Simulation summary

r2SCAN meta-GGA predicts that CrRh7 (Fm-3m) has a bulk modulus B of 258 GPa.

r2SCAN meta-GGA predicts that Se4VW (P-6m2, No. 187) has a bulk modulus B of 34 GPa.